Simulation summary

an O vacancy with added F near the interface of amorphous SiO2 on amorphous InGaZnO4 (model 2), 6.4 Å into the amorphous InGaZnO4 from interface 2 / r2SCAN (remark: one site in one model; includes a wider rearrangement of the stack; a lower structure may be missing; not checked against measurements) / binding energy E$_b$ referenced to an isolated F atom, positive for a bound state, for the Fermi level at the valence band maximum of amorphous InGaZnO$_4$: 3.11 eV / energy released on binding a free F atom, with the Fermi level at mid-gap of amorphous InGaZnO$_4$: 3.86 eV / binding energy with respect to atomic F (positive = exothermic binding) at E$_F$ = E$_C$ of amorphous InGaZnO$_4$: 4.62 eV